Simulation summary

We ran PBEsol on I randomly substituted for Ru in Ru (ruthenium) (space group No. 194) (c = 3.1/100 per lattice site) and found that its DOS at E<sub>F</sub> is 0.82 states/(eV atom).
We ran HSE06 on interstitial Zn near the interface of amorphous SiO2 on amorphous InGaZnO4 (model 2) (0.7 Å into the amorphous SiO2 from interface 1, bonded to 4 O at charge +2, bonded to 4 O at charge 0) (remark: one site in one model) and found that its net magnetic moment (spin only) in charge state +1 is 1 μ_B, its distance from the Zn atom to its nearest bonded neighbor, O, in the +1 charge state is 2.093 Å, its IAO charge on the zinc atom (q = +1) is 1.54 e and its largest Hirshfeld atomic magnetic moment, on In, in charge state +1 is 0.47 μ_B.
We ran r2SCAN on HSE06 geometries on the beryllium-carbon pair (Be<sub>Ga</sub>–C<sub>O</sub>) in β-gallium oxide (space group No. 12) (charge 0, spin 1/2, on the Ga site with 4 O at a mean 1.84 Å and the O site with 3 Ga at a mean 1.87 Å, about C1 symmetry, nucleus: Ga with 3 O at 1.83 to 1.89 Å and 1 C at 1.96 Å, 1.96 Å from the atom with the most spin) (remark: this charge is never the stable one) and found that its C<sub>Q</sub>(⁶⁹Ga) is -39.3 MHz and its integrated spin magnetization in the atom's Voronoi volume is 0.013 electrons.
When the product complex of the gas-phase protolysis Ni(CH2CHCH2)Cp + HBr → NiCpBr + CH3CHCH2 (singlet) is calculated with PBE0-D3(BJ)//ωB97X-D3(BJ) (remark: not checked against measurements), the H − H(separated reactants) at 298 K is -115.4 kJ mol⁻¹.
When Cu migration by the vacancy mechanism in NbSi2 (space group P6222) (on Si's site, paired with a vacancy of Si, rich limits set by the pure elements or spontaneous vacancies, ignoring other compounds) is calculated with optB86b-vdW on r2SCAN geometries (remark: the same calculation in r2SCAN missed its lab check; diffusion in real samples may be far faster), the E<sub>a</sub> for diffusion, equilibrium c<sub>v</sub>, Nb-rich is 2.50 eV and the E<sub>a</sub> for diffusion, equilibrium c<sub>v</sub>, Si-rich is 3.30 eV.
We ran r2SCAN on r2SCAN+rVV10 geometries on Y substituting for Zn at the 180° domain wall on (21-30) in wurtzite ZnO (IDB* wall with one kink per 2.5 unit cells, moving by kink propagation, q = +1, wall area per defect 89 Å²) (remark: not checked against measurements) and found that its activation energy for motion of an equal area of pristine domain wall is 0.486 eV.
We ran PW6B95-D3(BJ)//ωB97X-D3(BJ) on Hf(N(CH<sub>3</sub>)<sub>2</sub>)4 + CH<sub>3</sub> → Hf(CH<sub>3</sub>NCH<sub>2</sub>)(N(CH<sub>3</sub>)<sub>2</sub>)3 + CH<sub>4</sub> in the gas phase (remark: the same calculation in ωB97M-V missed its lab check on activation energies) and found that its ΔH‡ (298 K, doublet path, vs. separated reactants) is 20.2 kJ mol⁻¹.
When Ar migration by the interstitial mechanism in Mo3Si (space group Pm-3n) is calculated with r2SCAN+rVV10 on rescaled r2SCAN geometries (remark: not checked against measurements; the small cell strains the interstitial, raising its energy), the activation barrier for 3D migration neglecting zero-point vibrational energy is 0.36 eV and the ZPE-corrected 3D migration barrier (ZPE from r2SCAN) is 0.34 eV.
We ran rev-vdW-DF2 on the reaction Al(CH3)2Cl* → Al(CH3)Cl* + CH3* on Al-terminated γ-TiAl(110) precovered with 17.5 F per nm² (slab cell with a surface area of 1.37 nm²) (remark: this method missed its lab check on clean surfaces' barriers; the layer has a lower arrangement that the search missed; the barrier may be too high, as the path starts above the reactants' lowest state; the surface itself rearranges; the search may have missed a lower arrangement of the layer; may include a further rebuilding of the surface; DFT didn't follow the whole path; it binds differently on the clean surface) and found that its ΔE<sub>TS</sub> relative to the clean surface (gas-phase reference for both) is 1.11 eV.
When AlN in the flat-layer P6_3/mmc-type hexagonal structure (planarity imposed), with Mg on 8.33% and Ti on 8.33% of cation sites (pinned to the wurtzite polymorph's (0001) surface mesh, biaxial in-plane strain of -1%, cation disorder from a single Al<sub>40</sub>Mg<sub>4</sub>Ti<sub>4</sub>N<sub>48</sub> SQS) is calculated with LDA (remark: not checked against measurements), the film energy relative to the wurtzite-type film is 361.4 meV per formula unit.
When a knocked-on hafnium atom in HfO<sub>2</sub> (hafnium oxide) (baddeleyite-type monoclinic phase, a < b < c, β = 99°, 7 O neighbours, 192 atoms at 0 K, PKA launched ≈3° from [001], at 31° to the closest bond vector, impact parameter 1.1 Å to the O atom 1.8 Å along the path) is calculated with r2SCAN molecular dynamics, the maximum displacement of the primary knock-on atom after a recoil of 11.9 eV is 1.46 Å, the maximum displacement of the primary knock-on atom after a recoil of 14.3 eV is 1.77 Å, the maximum displacement of the primary knock-on atom after a recoil of 17.2 eV is 2.18 Å, the maximum displacement of the primary knock-on atom after a recoil of 20.6 eV is 2.61 Å, the maximum displacement of the primary knock-on atom after a recoil of 24.8 eV is 3.00 Å and the maximum displacement of the primary knock-on atom after a recoil of 29.7 eV is 3.32 Å.
We ran optB86b-vdW on r2SCAN geometries on tantalum incorporated on the aluminum sublattice in V<sub>2</sub>AlC (vanadium aluminum carbide) (space group No. 194) (remark: not checked against measurements) and found that its solution energy of Ta relative to bulk Ta and bulk Al is 0.99 eV.